compound	space group	theory	result
CeOTe	F-43m	r2SCAN+D3(BJ)	formation energy -1.35 eV per atom
TiMoCu	F-43m	MACE-MPA-0 (machine-learned potential)	volume 17.6 Å³ per atom